Crystal  Case  Functional  Remark  Result
intermediate of the gas-phase reaction Mo(N(CH3)2)4 + cyclo[NHSiH2NHSiH2] → Mo(NHSiH2NHSiH2N(CH3)2)(N(CH3)2)3  singlet, whose only reacting bonds are the old Mo-N and the old Si-N and the new Si-N, off the path; second reactant: a molecular model of a silazane ring of two Si; surface modeled: silicon nitride  ωB97X-D3(BJ)  a structure keeps a stray imaginary mode  entropy with respect to the infinitely separated reactants (298 K, 1 bar) -213.2 J/(mol K)
intermediate formed en route from IrCl(CO)₃ and Si₂Cl₆ to Ir(SiCl₃)(CO)₃ and SiCl₄ in the gas phase  singlet, whose only reacting bonds are the old Ir-Cl and the new Ir-Si  ωB97X-D3(BJ)  -  entropy with respect to the infinitely separated reactants (298 K, 1 bar) -194.7 J/(mol K); r_Ir–Si (extra reactant–reactant bond) 2.40 Å; Mayer bond order (MBO) of the additional Ir–Si bond linking the reactants 0.74; r_Cl–Si (extra reactant–reactant bond) 4.77 Å; Mayer bond order (MBO) of the additional Cl–Si bond linking the reactants 0.13; total Hirshfeld charge of the reactant 1 fragment 0.22 e
product complex for the gas-phase abstraction reaction In(CH₃)₃ + O → In(CH₂)(CH₃)₂ + OH  triplet  ωB97X-D3(BJ)  -  entropy with respect to the infinitely separated reactants (298 K, 1 bar) -91.7 J/(mol K); r_In–O (extra reactant–reactant bond) 2.01 Å; Mayer bond order (MBO) of the additional In–O bond linking the reactants 0.96; total Hirshfeld charge of the reactant 1 fragment 0.47 e; summed atomic spin populations Σρ_spin of the reactant 1 fragment 1.97
gas-phase adduct of IrH(PF₃)₃ with CH₃CH₂I preceding oxidative addition to form IrH(C₂H₅)I(PF₃)₃  singlet  ωB97X-D3(BJ)  -  entropy with respect to the infinitely separated reactants (298 K, 1 bar) -186.4 J/(mol K); total Hirshfeld charge of the reactant 1 fragment -0.24 e
pre-reaction complex of the gas-phase protolysis TaI₅ + (CH₃)₂NNH₂ → Ta(CH₃N(CH₃)NH)I4 + HI  singlet  ωB97X-D3(BJ)  -  entropy with respect to the infinitely separated reactants (298 K, 1 bar) -179.3 J/(mol K); total Hirshfeld charge of the reactant 1 fragment -0.20 e
product complex of the gas-phase protolysis Co(EtCp)2 + N2H4 → Co(NH2NH)(EtCp) + EtCpH  doublet; EtCpH: 1-ethylcyclopentadiene  ωB97X-D3(BJ)  -  entropy with respect to the infinitely separated reactants (298 K, 1 bar) -140.3 J/(mol K); total Hirshfeld charge of the reactant 1 fragment -0.05 e; summed atomic spin populations Σρ_spin of the reactant 1 fragment 1.01
product complex of the gas-phase ligand exchange Pt(CH3)2(cod) + Al(N(CH3)2)3 → Pt(N(CH3)2)(CH3)(cod) + Al(N(CH3)2)2(CH3)  singlet; cod: 1,5-cyclooctadiene  ωB97X-D3(BJ)  -  entropy with respect to the infinitely separated reactants (298 K, 1 bar) -220.8 J/(mol K); total Hirshfeld charge of the reactant 1 fragment 0.19 e
product complex for the gas-phase ligand-exchange reaction HfF₄ + GeH₄ → HfHF₃ + GeH₃F  singlet  ωB97X-D3(BJ)  -  entropy with respect to the infinitely separated reactants (298 K, 1 bar) -112.4 J/(mol K); total Hirshfeld charge of the reactant 1 fragment -0.18 e
the reactant complex of the gas-phase ligand exchange MoHCl3 + BH3 → MoH2Cl2 + BH2Cl  triplet  ωB97X-D3(BJ)  -  entropy with respect to the infinitely separated reactants (298 K, 1 bar) -143.9 J/(mol K); r_Mo–B (extra reactant–reactant bond) 2.15 Å; Mayer bond order (MBO) of the additional Mo–B bond linking the reactants 0.62; r_Mo–H (extra reactant–reactant bond) 2.02 Å; Mayer bond order (MBO) of the additional Mo–H bond linking the reactants 0.23; r_H–B (extra reactant–reactant bond) 1.26 Å
entrance-channel complex of the gas-phase WOCl₄ + CH₃CH₂OH → WO(CH₃CH₂O)Cl₃ + HCl protolysis  singlet  ωB97X-D3(BJ)  -  entropy with respect to the infinitely separated reactants (298 K, 1 bar) -155.0 J/(mol K); total Hirshfeld charge of the reactant 1 fragment -0.18 e
the reactant complex of the gas-phase abstraction Pt(CH3)2(cod) + F → Pt(cyclo[CH2CH2CHCHCH2CHCHCH])(CH3)2 + HF  doublet; cod: 1,5-cyclooctadiene  ωB97X-D3(BJ)  -  entropy with respect to the infinitely separated reactants (298 K, 1 bar) -117.6 J/(mol K); r_Pt–F (extra reactant–reactant bond) 2.11 Å; Mayer bond order (MBO) of the additional Pt–F bond linking the reactants 0.66; total Hirshfeld charge of the reactant 1 fragment 0.37 e; summed atomic spin populations Σρ_spin of the reactant 1 fragment 0.77
the reactant complex of the gas-phase protolysis HfI4 + PH3 → Hf(PH2)I3 + HI  singlet  ωB97X-D3(BJ)  -  entropy with respect to the infinitely separated reactants (298 K, 1 bar) -142.9 J/(mol K); total Hirshfeld charge of the reactant 1 fragment -0.18 e